Compound, Space group, System, Theory, Remark, "Dislocation binding energy with the Fermi level at the middle of the band gap, positive if attractive, defect charge +1 in the bulk and -1 at the dislocation core [eV]"
gallium(III) arsenide, "F-43m, cubic", "Se substituting for As at the As core of a 30° Shockley partial, Burgers vector 1/6⟨112⟩, line along ⟨110⟩, glide plane (111), core structure: glide set, with its core atoms paired along the line, one defect per 16.0 Å of line", dielectric-dependent r²SCAN hybrid on r²SCAN geometries, "the same calculation in r2SCAN missed its lab check in Si; includes the potential of a charged line, which depends on the cell", 0.72